Simulation summary

We ran GAM on BaSrCrNbO6 [F-43m] (spins alternating (001) planes) and found that its magnetization M is 0.00 Bohr magnetons per atom.
We ran PBEsol on Mn6ZnSn [Pm] and found that its magnetization M is 0.02 Bohr magnetons per atom.
When Mn7Ga2O6 [C2/m] is calculated with r²SCAN+rVV10, the magnetization M is 1.86 Bohr magnetons per atom.
When Ru3Co4Ga [P4/mmm] (on the lattice of Fe3Co4Ga) is calculated with r2SCAN, the magnetization M is 1.32 Bohr magnetons per atom.
We ran PBEsol on TaMn2Ga [Fm-3m] and found that its magnetization M is 0.49 Bohr magnetons per atom.
When RuCoPtAl [F-43m] is calculated with LDA, the magnetization M is 0.39 Bohr magnetons per atom.
When FePt2Zn [P4/mmm] (+2.4% biaxial strain in the (001) plane, other dimensions held) is calculated with r2SCAN, the magnetization M is 0.94 Bohr magnetons per atom.
When Pt2PdMn3 [P3m1] is calculated with HSE12 (remark: not the ground state), the magnetization M is 2.35 Bohr magnetons per atom.
We ran HSE06 on VCu8 [I4/mmm] (+3% uniaxial strain along [001]) (remark: not the ground state) and found that its magnetization M is 0.33 Bohr magnetons per atom.
We ran HSE06 on TaMnAl2 [P4/mmm] (remark: doubtful: it relaxed to a cell whose proportions differ from the given one's by over 8%) and found that its magnetization M is 0.87 Bohr magnetons per atom.
When Nb3VPt4Si4 [Pm] is calculated with PBEsol, the magnetization M is 0.06 Bohr magnetons per atom.
When MnNiSn [P63/mmc] is calculated with PBEsol, the magnetization M is 1.10 Bohr magnetons per atom.
We ran r2SCAN on Ce2Ir3PdSi4 [P-4m2] and found that its magnetization M is 0.15 Bohr magnetons per atom.
When MnFeCo3Ni3 [P4mm] (+3.6% biaxial strain in the (001) plane) is calculated with SCAN, the magnetization M is 1.70 Bohr magnetons per atom.
We ran r2SCAN on BaSr2FeO5 [Immm] (spins alternating (110) planes) (remark: doubtful) and found that its magnetization M is 0.11 Bohr magnetons per atom.
When CoCu3In2 [Cm] is calculated with r2SCAN, the magnetization M is 0.24 Bohr magnetons per atom.